First-principles data

Crystal  System  Functional  Remark  Permeation energy barrier ΔE_perm (top of the easiest pathway through the glass, with the free gas as zero) [eV]  Activation energy for diffusion, from the most stable site to the top of the easiest path through the glass [eV]
As2Se3 in non-crystalline form  one triplet O2 molecule, at one cell's bottleneck, centred 1.79 Å from the nearest atom of the undisturbed glass, closest contact O to Se 2.81 Å  PBE0-D3(BJ) on r2SCAN+rVV10 geometries  not checked against measurements; a learned potential made the glass; the search can miss sites where the gas takes an electron or reacts; a lower path may be missing; the top is approximate, as no saddle converged  0.79  0.85
boron-doped amorphous silica (4 B per 15 Si, Si30B8O72 supercell)  one NH3 molecule, at one cell's bottleneck, in a ring of 8 Si, 2 B and 10 O atoms, centred 2.02 Å from the nearest atom of the undisturbed glass, closest contact H to O 2.28 Å  PBE0-D3(BJ) on r2SCAN+rVV10 geometries  not checked against measurements; the glass is a bond-switching model  0.00  1.06